Simulation summary

- Σ3 (111)[1-10] symmetric tilt grain boundary in fcc Cu, pulled along its normal at 0 K with the lateral lattice held, 12-site bicrystal 2.5 Å across at its narrowest with boundaries 12 Å apart, 450 eV cutoff, strain counted from the clean bicrystal's length: r2SCAN meta-GGA distance between the Cu-Cu neighbours that the load stretches most (at the highest stress) 2.92 Å, radius of the largest void, to the nearest nucleus (at the highest stress) 1.9 Å, largest lateral slip between neighbouring atoms (at the highest stress) 0.0 Å